We ran r2SCAN+rVV10 on the band of the bend of OH bonded to Si (mixed with the Si-O stretch of OH bonded to Si; the 2nd highest in wavenumber of 3 such; one mode per cell) at the reacting site before the step O-H* + (O)2Hf(NEtMe)2* → (O)3Hf(NEtMe)* + HNEtMe (earlier: Hf(NEtMe)4 binds at O-H and loses NEtMe as HNEtMe, then the grafted group loses NEtMe as HNEtMe to another O-H) on a-SiO$_2$ with 4.1 surface OH sites per nm² (1.5 nm² cell) (remark: such values missed their lab check in r2SCAN+rVV10; one small patch, and a learned potential made the glass) and found that its harmonic vibrational frequency is 1067 cm^-1. When interstitial O next to interstitial O in α-Al2O3 (space group R-3c) (charge +2, C1 symmetry, local vibrational mode: the 2nd highest of 2, mainly a stretch of O-O) is calculated with PBEsol at r2SCAN's lattice (remark: its lab check passed, but had no case like this), the harmonic frequency is 1131 cm^-1. We ran PBEsol at r2SCAN's lattice on the (Ti$_\text{In}$–N$_\text{O}$) defect complex in bixbyite indium sesquioxide (space group Ia-3, cubic) (charge +2, C1 symmetry, local vibrational mode: the 2nd highest of 2) (remark: its lab check passed, but had no case like this; may lie within the host's longitudinal optical band) and found that its harmonic frequency is 644 cm^-1. We ran r2SCAN+rVV10 on the band of the O-H stretch of OH bonded to two Hf (2 modes per cell) at the reacting site before the step O-H* + HfCp2Cl2 → O-Hf(C5H5)2Cl* + HCl on hydroxylated m-HfO$_2$(-111) surface (OH coverage: 2.3 nm⁻² terminal, 2.3 nm⁻² bridging) (1.3 nm² cell) (remark: such values missed their lab check in r2SCAN+rVV10; other bonds also changed, which the equation doesn't show) and found that its intensity-weighted mean harmonic frequency is 3761 cm^-1, its anharmonic wavenumber estimated from a Morse potential is 3574 cm^-1 and its harmonic wavenumber after deuteration (H → D) is 2736 cm^-1. We ran rev-vdW-DF2 on the band of the symmetric Mo-S stretch of SH bonded to three Mo (one mode per cell) at the reacting site after the step H2S → SH* + H* (H2S dissociates at a bond to H) on Mo(110), with half a layer of O in threefold hollows (2×1) (1.1 nm² cell) (remark: such values missed their lab check in r2SCAN+rVV10; the product may have lower forms) and found that its harmonic vibrational frequency is 300 cm^-1. We ran r2SCAN+rVV10 on the band of the C-C stretch of CH3 bonded to C (mixed with the N-C stretch of CH2 bonded to C and N; the lower in wavenumber of 2 such; one mode per cell) at the reacting site after the step O-H* + Hf(NEtMe)4 → O-Hf(NEtMe)3* + HNEtMe on Si(100)-2×1 saturated with one OH and one H per dimer (OH groups aligned on one side of the row) (1.2 nm² cell) (remark: the product may have lower forms) and found that its harmonic vibrational frequency is 891 cm^-1 and its harmonic wavenumber after deuteration (H → D) is 738 cm^-1. We ran PBEsol on the band of the scissor of NH2 bonded to Si (4 modes per cell) at the reacting site before the step Ru(chd)(CO)3 → Ru(chd)(CO)2* + CO (chd = 1,3-cyclohexadiene) on β-Si$_3$N$_4$(0001) surface terminated with 6.0 NH$_2$ and 6.0 NH per nm² (1.5 nm² cell) (remark: such values missed their lab check in r2SCAN+rVV10) and found that its intensity-weighted mean harmonic frequency is 1444 cm^-1. When a gain peak (mostly the antisymmetric deformation of CH3 bonded to Si) in the infrared difference spectrum (after less before, reacting groups only, field normal to the surface, 20 cm-1 line width) of the step N-H* + SiMe3(NMe2) → N-SiMe3* + HNMe2 on GaN(10-10), with one NH2 on each top Ga and one H on each top N (1.0 nm² cell) is calculated with r2SCAN+rVV10 (remark: the product may have lower forms), the harmonic vibrational frequency is 1453 cm^-1. When the band of the antisymmetric C-H stretch of CH3 bonded to N (the 2nd highest in wavenumber of 3 such; 7 modes per cell) at the reacting site after the step Ta(NMe2)5 → Ta(NMe2)4* + NMe2* on pristine Ru(0001) slab (1.0 nm² cell) is calculated with rev-vdW-DF2 (remark: such values missed their lab check in r2SCAN+rVV10; the product may have lower forms), the intensity-weighted mean harmonic frequency is 2912 cm^-1. When the (Y$_\text{Zr}$–C$_\text{O}$) defect complex in monoclinic zirconium oxide (space group P2$_1$/c, monoclinic) (charge 0, at a 3-fold site of O, C1 symmetry, local vibrational mode: the only one, mainly a stretch of O-C) is calculated with r2SCAN (remark: its lab check passed, but had no case like this), the harmonic frequency is 905 cm^-1, the harmonic frequency with ¹³C substituted for ¹²C at the defect C atom is 882 cm^-1 and the harmonic vibrational frequency with ¹⁸O substituted for ¹⁶O at an O site 1.45 Å from the defect C atom is 890 cm^-1. We ran r2SCAN on Hf on La's site next to N on O's site in hexagonal La2O3 (space group P-3m1) (charge -2, at a 4-fold site of O, C1 but nearly Cs symmetry, local vibrational mode: the 2nd highest of 2, mainly a stretch of Hf-N) (remark: its lab check passed, but had no case like this; may lie within the host's longitudinal optical band) and found that its harmonic frequency is 568 cm^-1 and its harmonic LVM frequency (defect nitrogen as ¹⁵N instead of ¹⁴N) is 564 cm^-1. When the band of the antisymmetric C-H stretch of CH3 bonded to Si (the lower in wavenumber of 2 such; one mode per cell) at the reacting site after the step O-H* + O-SiMe2(NMe2)* → (O)2SiMe2* + HNMe2 (earlier: SiMe2(NMe2)2 binds at O-H and loses NMe2 as HNMe2) on a-InGaZnO$_4$ with 6.9 surface OH sites per nm² (1.2 nm² cell) is calculated with r2SCAN+rVV10 (remark: such values missed their lab check in r2SCAN+rVV10; one small patch, and a learned potential made the glass; the product may have lower forms), the harmonic vibrational frequency is 3058 cm^-1, the anharmonic wavenumber estimated from a Morse potential is 2929 cm^-1 and the harmonic wavenumber after deuteration (H → D) is 2263 cm^-1.